Calculated properties

crystal & system & method & remark & energy barrier for the surface reaction from the adsorbed initial state [eV] \\
\hline
RhO(CH$_2$CHCH$_2$)* → RhO* + CH$_2$CHCH$_2$* on Rh(211) & - & r2SCAN+rVV10//rev-vdW-DF2 & the same calculation in rev-vdW-DF2 missed its lab check; the slab's lower magnetic state isn't used & 0.23 \\
Si$_2$H$_6$* dissociation to 2 SiH$_3$* on Ru(0001) pre-covered with 11.8 Si atoms/nm² & lateral cell area: 1.02 nm² & RPBE//rev-vdW-DF2 & the layer has a lower arrangement that the search missed; a lower path, on which other bonds change too, may exist; the reactant is unbound in this method, so this means little & 0.93 \\
dissociation of adsorbed cyclo[C(CHCH$_3$)CHCHCHCHCH] into cyclo[C(CHCH$_2$)CHCHCHCHCH]* and H* on Mo(110) & - & rev-vdW-DF2 & this method missed its lab check & 0.33 \\
surface reaction CH$_3$NHCH$_2$CH$_2$_ads → CH$_3$NHCH$_2$CH_ads + H_ads on NiSi(111), Ni/Si termination & - & RPBE//rev-vdW-DF2 & - & 1.71 \\